Computed values

r²SCAN predicts that an O atom (bonded to 2 Ga and 1 Zn; 3.82 Å from the defect) at interstitial H (charge -1; as H on metal; nearest metals Ga at 1.8 Å, In at 2.0 Å, Ga at 2.9 Å, In at 2.9 Å and In at 3.0 Å) in amorphous InGaZnO4 (remark: such values missed their lab check; a learned potential made the glass; usually not the lowest form at this charge) has a ¹⁷O quadrupolar coupling constant C_Q of 4.65 MHz and an electric field gradient asymmetry parameter of 0.55.
DD-PBE0 on HSE06 geometries gives the v<sub>Zr</sub>–v<sub>O</sub> pair in HfZrO<sub>4</sub> (space group Pc) (ferroelectric orthorhombic phase with alternating (001) planes of Hf and Zr, q = -1, S = 1/2, at the O site neighboring 1 Hf and 2 Zr at 2.11 Å on average, near-C1 symmetry) (remark: this charge is never the stable one) a total net spin on hafnium atoms of -0.02 electrons, a total net spin on oxygen atoms of 1.02 electrons and a total net spin on zirconium atoms of -0.01 electrons.
RPBE//rev-vdW-DF2 gives CH<sub>3</sub>C(O)CHC(CH<sub>2</sub>)O on the (321) surface of molybdenum (remark: the same calculation in rev-vdW-DF2 missed its lab check) an E<sub>form</sub> (ref. CH<sub>4</sub>(g), H<sub>2</sub>O(g), H<sub>2</sub>(g)) of 4.60 eV.
PBE0-D3(BJ)//ωB97X-D3(BJ) predicts that the gas-phase ion-pair formation e⁻ + IrMe3 → IrMe2⁺ + CH3⁻ + e⁻ (remark: not checked against measurements; includes a large, rough spin-orbit shift) has a thermochemical threshold E<sub>th</sub>(0 K) of 10.55 eV.
harmonic transition-state theory on optB88-vdW//rev-vdW-DF2 predicts that the dissociation step CH<sub>2</sub>CC(a) → CH<sub>2</sub>(a) + C2(a) on the Si-terminated C49-TiSi<sub>2</sub>(021) slab (bulk cell with a < c < b) (remark: the same calculation in rev-vdW-DF2 missed its lab check on barriers) has a log10 k<sub>fwd</sub> (s⁻¹) at 200 °C of 0.7, a log10 k<sub>fwd</sub> (s⁻¹) at 300 °C of 2.8, a log10 k<sub>fwd</sub> (s⁻¹) at 400 °C of 4.2 and a log10(k<sub>rev</sub>/s⁻¹) at 300 °C, per site at unit coverages of 5.5.
r2SCAN+rVV10 gives wurtzite AlN with 8.33% Lu on the cation sublattice ((0001) epitaxial film, biaxial strain of 0%, alloy modelled by one Al<sub>44</sub>Lu<sub>4</sub>N<sub>48</sub> SQS, spatially uniform P reversal passing through hexagonal BN-like layers) a volume per cation site (TS) of 19.31 Å3, a lattice parameter ratio c/a of the transition-state structure of 1.418 and a computed band-gap energy (at the transition state) of 3.3 eV.
r2SCAN+rVV10 gives the etch step (*Si)2SiBr2 + Br(g) → (*Si)SiBr3 + *Si• (Br• breaking the Si-Si back bond; once the site has reacted with 1 HBr) on Si(111) with one H bonded to every outermost Si atom (1.15 nm² supercell) (remark: the path was followed in a higher electronic state; without the halogen atom's spin-orbit coupling) a ΔZPE of reaction (separated reactants → product) of 0.01 eV.
r2SCAN+rVV10 predicts that O-deficient, Y-doped monoclinic Hf<sub>0.5</sub>Zr<sub>0.5</sub>O<sub>2</sub> (P21/c), 18.8% of cation sites holding Y and 4.69% of O sites empty for charge neutrality (zero pressure, one Hf<sub>13</sub>Zr<sub>13</sub>Y<sub>6</sub>O<sub>61</sub> SQS) (remark: not checked against measurements) has a mean electronic dielectric constant of 4.50.
transition-state theory on rev-vdW-DF2//r2SCAN+rVV10 gives MoCl5 adsorbed on a full inhibitor layer of hexafluoroacetylacetone (enol) (bound by Hhfac → C5HO2F6* + ½ H2; 2.0 per nm²) on bare W(110) surface (surface cell area 1.48 nm², p = 10 Pa) (remark: not checked against measurements; with estimated vibrations) a log10 of the equilibrium site occupancy (fraction of sites) by the intact molecule at 400 °C, neglecting reactions of 0.0.
r2SCAN+rVV10 predicts that the etch step (*O)3Si(OH) + HCl(g) → (*O)3SiCl + H2O(g) (HCl replacing OH) on α-quartz SiO2(10-10) with 7.6 vicinal silanols per nm² (cell area 1.31 nm²) has a highest occupied orbital energy ε<sub>HOMO</sub> of the slab relative to E<sub>vac</sub> (post-step, any volatile product removed) of -8.26 eV, a vacuum-referenced energy of the slab's lowest unoccupied state after reaction and desorption of any volatile product of -2.05 eV and a shift in the out-of-plane dipole per cell relative to the pre-step surface (positive toward vacuum, after reaction and loss of any volatile product) of 0.00 e Å.
r²SCAN gives Hf<sub>0.75</sub>Zr<sub>0.25</sub>O<sub>2</sub> in the polar orthorhombic Pca2_1 phase (zero pressure, one Hf<sub>24</sub>Zr<sub>8</sub>O<sub>64</sub> SQS) an average clamped static dielectric constant of 22.6, an ε<sub>aa</sub>(0) at fixed strain, a being the long axis of 19.8, an ε<sub>22</sub>(0), electronic plus ionic, at fixed strain of 24.7 and a static relative permittivity ε<sub>r</sub> along the polar c-axis at constant strain of 23.2.
r2SCAN ΔSCF on r2SCAN+rVV10 geometries predicts that an F atom (bonded to Al of the surface) of reacted NF3 (split into N (on Al and Ni) and 3 × F (on Al)) on clean NiAl(110) slab (θ = 1.08 nm⁻²) (remark: its lab check passed, but had no case like this; other products may be lower) has a F 1s binding energy (referenced to the Fermi level, calibrated to one measured line) of 683.48 eV.
B2GP-PLYP-D3(BJ)//ωB97X-D3(BJ) gives the gas-phase dissociative ionization e⁻ + tmeda → (CH3)2NCH2CH2N(CH2)CH3⁺ + H + 2 e⁻ (parent molecule: tetramethylethylenediamine) (remark: this method's mean absolute error is over its lab check's limit) a thermochemical threshold E<sub>th</sub>(0 K) of 8.86 eV.
LC-ωPBE + transition-state theory with a kT/h prefactor predicts that an N dangling bond (backed by two Si) near the interface of Si<sub>3</sub>N<sub>4</sub> on the polar faces of GaN (2.7 Å into the amorphous Si3N4 from interface 1, the Ga face, (0001), of GaN against Si3N4, total charge 0, reaction: N• + H2 → N-H + H) (remark: one path at one site in one model; the bonds that change differ from those named; the released atom ends up bonded, not free; not checked against measurements) has a log₁₀ of the forward reaction rate (s⁻¹) including zero-point energy at 125 °C of 4.9, a log₁₀ of the forward reaction rate (s⁻¹) including zero-point energy at 400 °C of 8.4, a log10 of the reverse-reaction rate per second with zero-point vibrational energy correction, 125 °C of -14.5 and a log10 of the reverse-reaction rate per second with zero-point vibrational energy correction, 400 °C of -3.1.
r²SCAN predicts that a Ga atom (bonded to 4 O; 3.72 Å from the defect) at interstitial H (charge -1; as a hydroxyl; nearest metals Ga at 2.5 Å, Ga at 2.5 Å, Ga at 2.7 Å, Ga at 3.0 Å and Ga at 3.1 Å) in amorphous In-Ga oxide (In:Ga = 1:5) (remark: such values missed their lab check; a learned potential made the glass; metals trap two of the electrons, and in HSE06 such forms are almost never as stable as charge +1; includes a lasting rearrangement of the glass) has a ⁷¹Ga quadrupolar coupling constant C_Q of 14.3 MHz and an electric field gradient asymmetry parameter of 0.08.
rev-vdW-DF2 gives the reaction cyclo[CCH(O)CH2CH2CCHCH2CH2]* → cyclo[CCH(O)CH2CH2CCHCH2CH]* + H* on Ru(0001) a breaking C-H bond distance at the TS of 1.58 Å, a modulus of the imaginary harmonic frequency of the transition structure on a rigid slab of 893 cm^-1, a net charge on the adsorbate at the saddle point (Bader partitioning) of -1.15 e and a zero-point energy correction to the forward activation energy of -0.13 eV.